LaCo2B2 in I4/mmm, No. 139
functional: r2SCAN
volumetric mass density: 7.01 g cm⁻³
energy above the convex hull of competing phases: -56 meV per atom
crystal binding energy relative to isolated atoms: 5.59 eV atom⁻¹
DOS at the Fermi level: 0.40 per eV per atom

AgMgGaSe3 in Cm
functional: r2SCAN+rVV10
volumetric mass density: 4.84 g cm⁻³
energy above the convex hull of competing phases: 37 meV per atom
crystal binding energy relative to isolated atoms: 3.48 eV atom⁻¹

Sc2Al2S2F7 in I4/mmm, No. 139
functional: r2SCAN
volumetric mass density: 3.09 g cm⁻³
energy above the convex hull of competing phases: 25 meV per atom
crystal binding energy relative to isolated atoms: 5.52 eV atom⁻¹
DOS at the Fermi level: 0.16 per eV per atom

CsSmS2 in P6_3/mmc, No. 194
functional: r2SCAN
volumetric mass density: 4.73 g cm⁻³
energy above the convex hull of competing phases: -158 meV per atom

β-CrPO4
functional: r2SCAN
volumetric mass density: 3.95 g cm⁻³
energy above the convex hull of competing phases: -31 meV per atom
crystal binding energy relative to isolated atoms: 5.46 eV atom⁻¹

MnW6O12 in R-3
functional: r2SCAN
volumetric mass density: 9.72 g cm⁻³
energy above the convex hull of competing phases: 65 meV per atom
crystal binding energy relative to isolated atoms: 6.46 eV atom⁻¹

Be2WO4N3F2 in Cmc21
functional: r2SCAN+rVV10
volumetric mass density: 3.52 g cm⁻³
crystal binding energy relative to isolated atoms: 5.77 eV atom⁻¹

Cu13NiO8 in Cm, No. 8
functional: r2SCAN
volumetric mass density: 6.03 g cm⁻³
energy above the convex hull of competing phases: 119 meV per atom
crystal binding energy relative to isolated atoms: 4.02 eV atom⁻¹
DOS at the Fermi level: 0.26 per eV per atom

ScZr2C2N in Immm, No. 71
functional: r2SCAN
volumetric mass density: 5.83 g cm⁻³
energy above the convex hull of competing phases: 91 meV per atom
crystal binding energy relative to isolated atoms: 7.21 eV atom⁻¹
DOS at the Fermi level: 0.11 per eV per atom

Tb6ScMg22 in Fm-3m
functional: r2SCAN
volumetric mass density: 3.51 g cm⁻³
DOS at the Fermi level: 0.683 per eV per atom

KBa6GdZr2Ti6O24 in Cm, No. 8
functional: r2SCAN
volumetric mass density: 5.86 g cm⁻³
energy above the convex hull of competing phases: 24 meV per atom
crystal binding energy relative to isolated atoms: 6.52 eV atom⁻¹

AlAsS in Pbam, No. 55
functional: r2SCAN+rVV10
volumetric mass density: 3.26 g cm⁻³
energy above the convex hull of competing phases: 66 meV per atom
crystal binding energy relative to isolated atoms: 4.06 eV atom⁻¹

Mo5O2S8 in Cmcm
functional: r2SCAN
volumetric mass density: 4.71 g cm⁻³
energy above the convex hull of competing phases: 37 meV per atom
crystal binding energy relative to isolated atoms: 5.00 eV atom⁻¹

6H-Ba4Ta2O9 in P6_3/m, No. 176
functional: r2SCAN
volumetric mass density: 6.59 g cm⁻³
energy above the convex hull of competing phases: -15 meV per atom
crystal binding energy relative to isolated atoms: 6.52 eV atom⁻¹

YSbBr3 in P-3
functional: r2SCAN+rVV10
volumetric mass density: 4.27 g cm⁻³
energy above the convex hull of competing phases: 19 meV per atom
crystal binding energy relative to isolated atoms: 3.99 eV atom⁻¹

Cs12Ag6Bi5ICl36 in C2/m
functional: HSEsol
volumetric mass density: 4.20 g cm⁻³
energy above the convex hull of competing phases: 14 meV per atom

TiSi2(BH4)4F8 in F-43m
functional: r2SCAN+rVV10
volumetric mass density: 1.60 g cm⁻³
energy above the convex hull of competing phases: 50 meV per atom
crystal binding energy relative to isolated atoms: 3.87 eV atom⁻¹

Zr5TiGeN2Te in Pmmn, No. 59
functional: PBEsol
volumetric mass density: 7.33 g cm⁻³
energy above the convex hull of competing phases: 36 meV per atom
DOS at the Fermi level: 0.41 per eV per atom

Cu2HgSnSe2S2 in C2, No. 5
functional: r2SCAN
volumetric mass density: 6.05 g cm⁻³
energy above the convex hull of competing phases: 20 meV per atom
crystal binding energy relative to isolated atoms: 3.17 eV atom⁻¹

Hf2PdPtAlSb in R3m
functional: r2SCAN
volumetric mass density: 10.98 g cm⁻³
energy above the convex hull of competing phases: -27 meV per atom
crystal binding energy relative to isolated atoms: 5.76 eV atom⁻¹

La3Sb2Se3 in I4/mmm, No. 139
functional: r2SCAN
volumetric mass density: 6.35 g cm⁻³
energy above the convex hull of competing phases: 28 meV per atom
crystal binding energy relative to isolated atoms: 4.94 eV atom⁻¹
DOS at the Fermi level: 0.19 per eV per atom

Bi3SCl7 in P3m1, No. 156
functional: r2SCAN+D4
volumetric mass density: 4.48 g cm⁻³
energy above the convex hull of competing phases: 27 meV per atom

Al2SnTe in I-42d
functional: r2SCAN+rVV10
volumetric mass density: 4.15 g cm⁻³
energy above the convex hull of competing phases: 82 meV per atom
crystal binding energy relative to isolated atoms: 3.50 eV atom⁻¹

MoSn15Ge16Si31As in P1
functional: r2SCAN
volumetric mass density: 4.30 g cm⁻³
energy above the convex hull of competing phases: 162 meV per atom
crystal binding energy relative to isolated atoms: 3.99 eV atom⁻¹